Computed values

* tetragonal AISe, Na dopant on an In site, substituted fraction x = 1/8: HSE06 calculated largest energy gap near the Fermi level 0.957 eV, calculated occupied-unoccupied gap 0.000 eV; vs expt.: undoped AgInSe2 (chalcopyrite, I-42d): band gap 1.24 eV (direct)
* KLaTa<sub>2</sub>O<sub>6</sub> (Fm-3m, no. 225): LAK density of states N(E) averaged over approximately E<sub>F</sub> ± 0.4 eV 0.268 states/eV per atom
* BaAg<sub>2</sub>Al (R-3m, no. 166): PBEsol Debye temperature from elastic constants 202.6 K
* (100) SrZn<sub>2</sub>Ge<sub>2</sub> surface (P4/nmm, no. 129), 6.5 Å thick: HSE06 workfunction 4.06 eV
* PtPdSeS3 (Cm): r2SCAN+D3(BJ) mixing energy relative to PtPdS<sub>4</sub> and PtPdSe<sub>4</sub> in the C2/m structure 6.965 meV per atom
* PdF4 (I41md), Ir substituting for Pd, 1 in 8: r2SCAN+D3(BJ)-ATM calculated largest energy gap near the Fermi level 0.423 eV, calculated occupied-unoccupied gap 0.423 eV
* Ti<sub>6</sub>V<sub>2</sub>CN<sub>3</sub> (Cm, no. 8), P dopant on a N site (site 2 of 3), doped with 11.1% phosphorus: LDA density of states N(E) averaged over approximately E<sub>F</sub> ± 0.4 eV 0.673 states/eV per atom
* GeClBr (Pmn2<sub>1</sub>, no. 31), Au dopant on a Ge site, substituted fraction x = 1/8: DSH (remark: doubtful) total spin magnetic moment of the cell 0.000 Bohr magnetons, highest spin magnetic moment among all atomic sites 0.000 Bohr magnetons
* TaVB<sub>3</sub> (Cmcm, no. 63), neutral vacancy on the vanadium sublattice, pure-element reservoirs, 50-atom supercell: MS-PBEl (remark: doubtful: it includes the strain energy of another functional's geometry) formation enthalpy 3.63 eV
* Mg<sub>3</sub>La<sub>4</sub>Ag (P4/mmm, no. 123), Pd dopant on an Ag site, substituted fraction x = 1/4: r2SCAN lattice parameter along the a axis 3.937 Å, unit-cell parameter c 15.60 Å, ⟨d⟩ from the doped site to its 8 NNs 3.227 Å, volumetric strain based on volume per atom -0.826 %
* BeHg<sub>3</sub>S<sub>2</sub>Te<sub>2</sub> (Cm, no. 8): r2SCAN lattice parameter along the a axis 7.347 Å, b-axis length 4.243 Å, unit-cell parameter c 14.23 Å, mass density 7.068 g/cm3, mean distance to the closest neighbouring atom 2.457 Å, mean shortest distance from Be to any other atom 2.052 Å
* (10-10) Hf<sub>3</sub>PtAl<sub>3</sub>Ge<sub>2</sub> surface (P-62m, no. 189), 5.9 Å thick: r2SCAN+SOC (remark: doubtful: it includes the strain energy of another functional's geometry) surface formation energy 1.40 J m-2
* L21 YAg<sub>2</sub>In: r2SCAN density of states N(E) averaged over approximately E<sub>F</sub> ± 0.4 eV 0.355 states/eV per atom
* Cd<sub>2</sub>HgO<sub>3</sub> (Imm2, no. 44): r2SCAN enthalpy of formation -0.85 eV atom⁻¹
* ScCu<sub>2</sub>InO<sub>4</sub> (C2/m, no. 12), Ti dopant on a Sc site, substituted fraction x = 1/4: HSE06 (remark: doubtful) calculated largest energy gap near the Fermi level 1.511 eV
* Ca<sub>3</sub>SnGe<sub>5</sub>P<sub>6</sub> (Cm, no. 8): r2SCAN+rVV10 density of states N(E) averaged over approximately E<sub>F</sub> ± 0.4 eV 0.098 states/eV per atom, mixing energy relative to CaGe<sub>2</sub>P<sub>2</sub> and CaSn<sub>2</sub>P<sub>2</sub> in the R-3m structure 6.181 meV per atom
* Pt3Cu4 (I4/mmm), (100) surface, 4.1 Å film: HSE06 (remark: doubtful: it includes the strain energy of another functional's geometry) surface formation energy 1.78 J m-2
* Sr<sub>2</sub>AgBi (Fm-3m, no. 225): optB86b-vdW (remark: doubtful: it includes the strain energy of another functional's geometry) enthalpy of formation -0.68 eV atom⁻¹
* (110) CaMgAu<sub>2</sub> surface (P4/mmm, no. 123), 7.2 Å thick: HISS+SOC calculated VBM–CBM gap 0.00 eV
* Sn<sub>2</sub>Sb<sub>2</sub>Se<sub>5</sub> (P-3m1, no. 164): r2SCAN+rVV10 lattice parameter along the a axis 4.111 Å, unit-cell parameter c 16.62 Å
* Cu<sub>2</sub>NiSiO<sub>5</sub> (C2/m, no. 12): M06-SX highest spin magnetic moment among all atomic sites 1.766 Bohr magnetons
* Sc<sub>3</sub>Ag<sub>3</sub>Te<sub>4</sub>Se<sub>2</sub> (C2/m, no. 12): PBE0 calculated VBM–CBM gap 1.71 eV
* (100) Ga<sub>3</sub>N<sub>2</sub>P surface (Imm2, no. 44), 8.5 Å thick: r2SCAN conduction band minimum below the vacuum level 3.85 eV
* AgCd<sub>2</sub>GaO<sub>4</sub> (I-42m, no. 121), N dopant on an O site, substituted fraction x = 1/16: r2SCAN lattice parameter along the a axis 5.154 Å, unit-cell parameter c 8.905 Å, mean dopant–nearest-neighbour distance 1.881 Å, volumetric strain based on volume per atom -0.210 %
* WCr<sub>4</sub>Al (F-43m, no. 216), neutral He interstitial, pure-element reservoirs, 24-atom supercell: MS2 (remark: doubtful: it includes the strain energy of another functional's geometry) formation enthalpy 4.95 eV
* (100) Ga<sub>5</sub>PSb<sub>4</sub> surface (Imm2, no. 44), 8.5 Å thick: MGGAC conduction band minimum below the vacuum level 4.04 eV
* Ta<sub>10</sub>AlZn (C2/m, no. 12): PET-OMat-S (machine-learned potential) shear modulus (VRH average) 50.66 GPa, Hill-averaged Young's modulus 138.6 GPa, maximum phonon frequency at Γ (simulation cell) 305.1 cm^-1, mixing energy relative to Ta<sub>5</sub>Al and Ta<sub>5</sub>Zn in the Cmmm structure -1.838 meV per atom, ν<sub>VRH</sub> 0.368, longitudinal wave velocity of the polycrystalline aggregate 4.043 km/s
* Ca<sub>3</sub>Cu<sub>2</sub>Zn<sub>2</sub>Sb<sub>4</sub> (P-3m1, no. 164), neutral Zn antisite on the Cu site, supercell of 44 atoms: LDA density of states N(E) averaged over approximately E<sub>F</sub> ± 0.4 eV 0.206 states/eV per atom
* Hf<sub>2</sub>VTe<sub>6</sub> (C2/m, no. 12): r2SCAN+D3(BJ) lattice parameter along the a axis 17.80 Å, b-axis length 3.853 Å, unit-cell parameter c 8.257 Å, mass density 7.257 g/cm3, mean distance to the closest neighbouring atom 2.814 Å, β angle of the conventional unit cell 108.6 deg
* RaSb2O6 (P-31m): rMS-RPBEl (remark: doubtful) orientationally averaged effective hole mass (harmonic average) 1.841 mₑ
* (001) cubic calcium zirconium hexafluoride surface, 12.8 Å thick: SevenNet-l3i5 (machine-learned potential) surface formation energy 0.35 J m-2
* (10-10) Y<sub>3</sub>Sb<sub>2</sub>S surface (P-3m1, no. 164), 7.2 Å thick: HSE06 density of states N(E) averaged over approximately E<sub>F</sub> ± 0.2 eV 0.562 states/eV per atom